Calculated properties

- ordered Si<sub>0.5</sub>Ge<sub>0.5</sub> [#51], at p = 1 GPa: r2SCAN meta-GGA longest Ge bond length in the first coordination shell 2.429 Å, dilatation ΔV/V -1.143 %
- gallium germanium telluride [#12], +0.75% [100] uniaxial strain: r²SCAN+rVV10 longest Ge bond length in the first coordination shell 2.480 Å, average lateral strain -0.159 %
- ordered Sr<sub>3</sub>Si<sub>0.5</sub>Ge<sub>0.5</sub>O [#44], at p = 2 GPa: r2SCAN meta-GGA longest Ge bond length in the first coordination shell 3.934 Å, dilatation ΔV/V -3.589 %
- SnGe3C2 [Cm], at 8 GPa: r2SCAN meta-GGA longest Ge bond length in the first coordination shell 2.016 Å, dilatation ΔV/V -6.604 %
- ordered BaSn<sub>0.5</sub>Ge<sub>0.5</sub> [#38], +2.25% biaxial strain parallel to (001): r2SCAN meta-GGA longest Ge bond length in the first coordination shell 2.857 Å, strain perpendicular to the (001) plane -1.478 %
- ε1-copper germanide, -0.75% biaxial strain parallel to (001): r2SCAN meta-GGA longest Ge bond length in the first coordination shell 2.678 Å, strain perpendicular to the (001) plane 0.911 %
- Ba<sub>2</sub>CuNiGe<sub>6</sub> [#38]: r2SCAN meta-GGA longest Ge bond length in the first coordination shell 2.749 Å
- Si<sub>2</sub>Ge<sub>3</sub>C [#44], -0.5% biaxial strain parallel to (001): r2SCAN meta-GGA longest Ge bond length in the first coordination shell 2.393 Å, strain perpendicular to the (001) plane 0.355 %
- Sn2Ge2Se3Te [Pm], +3% uniaxial strain along [010]: r²SCAN+rVV10 longest Ge bond length in the first coordination shell 2.779 Å, average lateral strain -1.203 %
- Bi<sub>2</sub>GeO<sub>5</sub> [#36], -0.75% biaxial strain parallel to (100): r2SCAN meta-GGA longest Ge bond length in the first coordination shell 1.796 Å, strain perpendicular to the (100) plane 0.544 %
- Ge<sub>4</sub>Sn<sub>2</sub>S<sub>4</sub>TeSe [#8], -1% biaxial strain parallel to (001): DFT (PBEsol) longest Ge bond length in the first coordination shell 2.923 Å, strain perpendicular to the (001) plane 0.375 %
- Ge<sub>2</sub>N<sub>2</sub>O [#36], +1.6% biaxial strain parallel to (001): r2SCAN meta-GGA longest Ge bond length in the first coordination shell 1.841 Å, strain perpendicular to the (001) plane -0.354 %
- GeSi<sub>2</sub> [#74], +1% [010] uniaxial strain: r2SCAN meta-GGA longest Ge bond length in the first coordination shell 2.434 Å, average lateral strain -0.192 %
- MnP-type platinum monogermanide [#62]: r2SCAN meta-GGA longest Ge bond length in the first coordination shell 2.685 Å
- Si2SnGe [Cc], +2% uniaxial strain along [001]: HSE06 hybrid DFT longest Ge bond length in the first coordination shell 2.655 Å, average lateral strain -0.397 %
- GeSn4C [Cm], at 1.5 GPa: r2SCAN meta-GGA longest Ge bond length in the first coordination shell 1.975 Å, dilatation ΔV/V -2.294 %
- Ti<sub>2</sub>GaGe<sub>3</sub> [#38], +0.8% biaxial strain parallel to (001): r2SCAN meta-GGA longest Ge bond length in the first coordination shell 3.220 Å, strain perpendicular to the (001) plane -0.457 %
- Ag2GeTe2S [Cmc21], at 2 GPa: r2SCAN meta-GGA longest Ge bond length in the first coordination shell 2.527 Å, dilatation ΔV/V -3.935 %
- GeSi3 [Pmmn], +1.5% biaxial strain in the (001) plane: r2SCAN meta-GGA longest Ge bond length in the first coordination shell 2.421 Å, strain perpendicular to the (001) plane -1.093 %
- SrGeP<sub>2</sub>O<sub>8</sub> [#12], -0.5% [010] uniaxial strain: r2SCAN meta-GGA longest Ge bond length in the first coordination shell 1.889 Å, average lateral strain 0.189 %
- Si<sub>2</sub>CGe [#25], -2.25% [010] uniaxial strain: DFT (PBEsol) longest Ge bond length in the first coordination shell 2.315 Å
- SnGe3O4 [P1], +1.5% biaxial strain in the (001) plane: r²SCAN+rVV10 longest Ge bond length in the first coordination shell 1.957 Å, strain perpendicular to the (001) plane -0.935 %
- SnPbGe<sub>3</sub>Si<sub>3</sub> [#6], -1.6% biaxial strain parallel to (001): DFT (PBEsol) longest Ge bond length in the first coordination shell 2.632 Å, strain perpendicular to the (001) plane 0.841 %
- scandium digermanide [#63]: r2SCAN meta-GGA longest Ge bond length in the first coordination shell 3.073 Å
- Cu<sub>2</sub>HgGeTe<sub>2</sub>SSe [#8], -2.4% [001] uniaxial strain: r2SCAN meta-GGA longest Ge bond length in the first coordination shell 2.594 Å, average lateral strain 0.748 %
- ordered Ge<sub>0.5</sub>Si<sub>0.5</sub>O<sub>2</sub> [#65], -3% biaxial strain parallel to (001): r2SCAN meta-GGA longest Ge bond length in the first coordination shell 1.856 Å, strain perpendicular to the (001) plane 1.891 %
- Sn<sub>2</sub>Si<sub>2</sub>CGe<sub>3</sub> [#38]: r2SCAN meta-GGA longest Ge bond length in the first coordination shell 2.597 Å
- ordered LiSn<sub>0.5</sub>Ge<sub>0.5</sub>Se<sub>1.5</sub>S<sub>0.5</sub> [#8], -0.8% biaxial strain parallel to (100): r2SCAN meta-GGA longest Ge bond length in the first coordination shell 2.376 Å, strain perpendicular to the (100) plane 0.793 %
- ordered Cd<sub>2</sub>Sn<sub>0.5</sub>Ge<sub>0.5</sub>O<sub>4</sub> [#12], +1% biaxial strain parallel to (010): HSE06 hybrid DFT longest Ge bond length in the first coordination shell 2.011 Å, strain perpendicular to the (010) plane -1.108 %
- ordered Si<sub>0.5</sub>Ge<sub>0.125</sub>Sn<sub>0.375</sub> [#25], at p = 0.5 GPa: r2SCAN meta-GGA longest Ge bond length in the first coordination shell 2.598 Å, dilatation ΔV/V -0.728 %
- C54 titanium digermanide [#70]: r2SCAN meta-GGA longest Ge bond length in the first coordination shell 2.913 Å
- ordered Sn<sub>0.5</sub>Ge<sub>2.5</sub>C [#35], at p = 8 GPa: DFT (PBEsol) longest Ge bond length in the first coordination shell 2.564 Å, dilatation ΔV/V -8.454 %